silanol-terminated SiO2(101) in the α-cristobalite structure, αOH = 4.9 OH/nm² (single silanols only), reaction O-Co(iPr-amd)* + H2O → O-Co(OH)* + HiPr-amd (co-reactant's ligand exchange; following O-H* + Co(iPr-amd)2 → O-Co(iPr-amd)* + HiPr-amd; the grafted Co is bonded to one O and one OH of the surface; iPr-amd = N,N'-diisopropylacetamidinato), 1.63 nm² surface cell by RPBE//r2SCAN+rVV10 (remark: not checked against measurements; the reference surface isn't in its lowest form; the reference surface relaxed to a lower form) -> reactant adsorption energy (negative if bound) -0.28 eV, E_rxn (separated products vs. separated reactants) -0.08 eV, reaction energy from separated reactants to separated products, best site found -0.32 eV, reaction energy from separated reactants to adsorbed products, before desorption -0.45 eV, energy required to desorb the gaseous product 0.37 eV